DFT results

SiH2OH/Mo(110) was studied in rev-vdW-DF2 (remark: some starts fell apart, so it may be short-lived), where its total net Bader charge summed over the adsorbate atoms equals -0.49 e, its work function shift on adsorption at 1 adsorbate per 1.12 nm² equals -0.09 eV and its highest-frequency harmonic mode of the adsorbate equals 3721 cm-1.
Ru(acac)2 adsorbed on Al-terminated RuAl(100) (acac: acetylacetonate) was studied in rev-vdW-DF2, where its total net Bader charge summed over the adsorbate atoms equals -3.67 e, its work function shift on adsorption at 1 adsorbate per 1.61 nm² equals 0.15 eV and its highest-frequency harmonic mode of the adsorbate equals 3054 cm-1.
Ru(EtCp)2 adsorbed on bare W(110) (molecular adsorption, coverage 0.88 nm⁻²) was studied in r2SCAN+rVV10 (remark: partly dissociated, with a bond stretched by over 18%), where its q_ads (Bader, net) equals -1.74 e and its Φ(with adsorbate) − Φ(without adsorbate) equals -1.71 eV.
Within rev-vdW-DF2, CH2CC adsorbed on the Al-terminated Al3Ta(110) surface is found to have a total net Bader charge summed over the adsorbate atoms of -2.28 e, a work function shift on adsorption at 1 adsorbate per 1.4 nm² of -0.04 eV and a highest-frequency harmonic mode of the adsorbate of 3017 cm-1.
Within rev-vdW-DF2, MoO(ads) on hex. MoSi2(10-11) (Si-term.) is found to have a total net Bader charge summed over the adsorbate atoms of -0.86 e, a work function shift on adsorption at 1 adsorbate per 1.07 nm² of -0.33 eV and a highest-frequency harmonic mode of the adsorbate of 611 cm-1.
Within r2SCAN+rVV10, the GaAs(110) surface bearing one OH per topmost Ga and one H per topmost As plus adsorbed atomic oxygen (0.74 adsorbates per nm²) (remark: the surface is metastable, as it has a lower form; at best metastable, as a reacted form is lower in r2SCAN+rVV10; a bond of the surface opens) is found to have a q_ads (Bader, net) of -1.21 e, an adsorbate-induced shift of the vacuum level of 0.08 eV and an absolute Hirshfeld spin moment of the adsorbate of 0.00 μB.
Within r2SCAN+rVV10, pyridine adsorbed on fluorinated α-Al2O3(0001), with 15.3 bridging F per nm² (molecular adsorption, coverage 0.73 nm⁻²) is found to have a q_ads (Bader, net) of 0.03 e and an adsorbate-induced shift of the vacuum level of -0.07 eV.
Within r2SCAN+rVV10, GaEt3 adsorbed on Ru(0001), with a quarter layer of O in hcp hollows (2×2) (coverage 0.99 per nm², intact) (remark: at best metastable, as a reacted form is lower in r2SCAN+rVV10) is found to have a q_ads (Bader, net) of 0.12 e and a Φ(with adsorbate) − Φ(without adsorbate) of -0.76 eV.
Within r2SCAN+rVV10, tricarbonyl(2,3-dimethylbutadiene)ruthenium adsorbed on amorphous Si2N2O with 1.7 NH2, 3.4 OH and 3.4 NH per nm² (molecular adsorption, coverage 0.85 nm⁻²) (remark: one small patch, and a learned potential made the glass; the surface is metastable, as it has a lower form) is found to have a q_ads (Bader, net) of -0.01 e and an adsorbate-induced shift of the vacuum level of -0.24 eV.
Within rev-vdW-DF2, CCN adsorbed on the Si-terminated CoSi2(111) surface is found to have a total net Bader charge summed over the adsorbate atoms of -1.90 e, a work function shift on adsorption at 1 adsorbate per 1.12 nm² of 0.12 eV and a highest-frequency harmonic mode of the adsorbate of 1829 cm-1.
NH2 on fluorinated TiO2(101) (anatase) carrying 5.2 terminal F and 5.2 bridging F per square nanometre (molecular adsorption, coverage 0.86 nm⁻²) was studied in r2SCAN+rVV10, where its q_ads (Bader, net) equals 0.13 e, its adsorbate-induced shift of the vacuum level equals -0.72 eV and its absolute Hirshfeld spin moment of the adsorbate equals 0.91 μB.
Ru(OH) adsorbed on Ru/Si-terminated CsCl-type RuSi(110) was studied in rev-vdW-DF2, where its total net Bader charge summed over the adsorbate atoms equals -0.72 e, its work function shift on adsorption at 1 adsorbate per 0.97 nm² equals 0.04 eV and its highest-frequency harmonic mode of the adsorbate equals 3630 cm-1.
Within r2SCAN+rVV10, BCl3 on the bare Y2O3(111) surface, bixbyite structure (molecular adsorption, coverage 0.52 nm⁻²) (remark: at best metastable, as a reacted form is lower in r2SCAN+rVV10) is found to have a q_ads (Bader, net) of -0.04 e and an adsorbate-induced shift of the vacuum level of 0.65 eV.
Ti(OiPr)4 adsorbed on TiN(111), with a full layer of O in the places of the next N (molecular adsorption, coverage 0.68 nm⁻²) was studied in r2SCAN+rVV10 (remark: an idealized termination; a bond of the surface opens), where its q_ads (Bader, net) equals 0.16 e and its Φ(with adsorbate) − Φ(without adsorbate) equals -2.43 eV.
adsorbed COOH on Al-terminated θ-CuAl2(001) was studied in rev-vdW-DF2, where its total net Bader charge summed over the adsorbate atoms equals -1.05 e, its work function shift on adsorption at 1 adsorbate per 1.46 nm² equals -0.25 eV and its highest-frequency harmonic mode of the adsorbate equals 3475 cm-1.
Within r2SCAN+rVV10, CO adsorbate on the unpassivated Ta-terminated θ-TaN(0001) surface (molecular adsorption, coverage 1.12 nm⁻²) (remark: a lower site may have been missed; the surface is metastable, as it has a lower form) is found to have a q_ads (Bader, net) of -1.70 e and a Φ(with adsorbate) − Φ(without adsorbate) of -0.15 eV.